DFT results

When V₃GaC (Pm-3m, No. 221) (at the lattice parameters of Ti₃GaC) is calculated with PBEsol, the C44 is 36.44 GPa, the maximum local spin moment is 0.595 Bohr magnetons, the Poisson's ratio νH in the Hill approximation is 0.326, the isotropic aggregate VP is 5.485 km/s, the S-wave velocity of the polycrystalline material is 2.787 km/s and the Debye temperature from elastic wave velocities is 386.1 K.
We ran r2SCAN on CuCNSe (P6₃mc, No. 186) and found that its mean atomic volume is 19.5 Å3/atom.
When WV2SnS8 (P2/m) is calculated with BEEF-vdW (remark: doubtful: it relaxed to a cell whose proportions differ from the given one's by over 8%), the mean atomic volume is 21.1 Å3/atom.
When Pd₃Cu₂ (R-3m, No. 166) (at the lattice parameters of Ni₃Cu₂) is calculated with PBEsol, the average nearest-neighbour interatomic distance is 2.389 Å and the mean distance between the palladium site and the 12 closest atoms is 2.512 Å.
We ran M06-HF on orthorhombic bismuth selenide (biaxial ε∥ = -0.75%, (001) plane) and found that its calculated min. direct gap is 5.997 eV. Experimentally, unstrained Bi2Se3 (tetradymite, R-3m) has a band gap of 0.27 eV (298 K).
When BaHfSb₂O₈ (C2/m, No. 12) (biaxial ε∥ = +0.75%, (001) plane) is calculated with LMBJ (remark: doubtful), the hole effective mass (harmonic mean over directions) is 6.551 m_e.
We ran PBEsol on BaAgGa₂ (Cmcm, No. 63) and found that its mean atomic volume is 24.2 Å3/atom.
When Pd2NiSn4 (R-3m) (+4.5% uniaxial strain along [1-100]) is calculated with r2SCAN+rVV10, the DOS within ~0.2 eV of EF is 0.345 states/eV per atom, the ΔE vs. the undeformed cell is 9.363 meV atom⁻¹ and the uniaxial stress (tension positive) is 3.269 GPa.
We ran PBEsol on FePd₆Cu (P4/mmm, No. 123) (remark: without LO-TO splitting) and found that its maximum zone-center phonon frequency (no LO-TO splitting) is 235 cm⁻¹.
We ran PET-OMat-S (machine-learned potential) on Sc₄SeTe₂ (R-3m, No. 166) (biaxial ε∥ = +1%, (11-20) plane) and found that its ΔE vs. the undeformed cell is 1.858 meV atom⁻¹ and its average in-plane normal stress (+ tensile, − compressive) is 1.190 GPa.
We ran r2SCAN+rVV10 on IrGa2Al6 (P-62m) and found that its mean atomic volume is 16.3 Å3/atom.
When ordered MoSe₀.₂₅Te₁.₇₅ (P3m1, No. 156) (biaxial ε∥ = -1.2%, (0001) plane) is calculated with r2SCAN+rVV10 (remark: doubtful: two programs disagree under rev-vdW-DF2), the conduction-band effective mass is 0.80 m_e.
When an ultrathin sheet of WSnSeS₃ is calculated with r2SCAN+rVV10, the DOS within ~0.2 eV of EF is 0.262 states/eV per atom.
We ran PBEsol on Zr2Fe8SiGe3 (Amm2) (spins ferromagnetic) and found that its mean atomic volume is 12.8 Å3/atom.
We ran HSE06 on GaAl₇P₂As₆ (Pm, No. 6) and found that its d_min(Ga–first shell) is 2.408 Å and its maximum distance from Ga to its first-shell neighbors is 2.471 Å.
We ran LDA on NiAl3 (Pmmm) and found that its DOS within ~0.2 eV of EF is 0.403 states/eV per atom and its mean Fermi speed is 7.370 10⁵ m/s.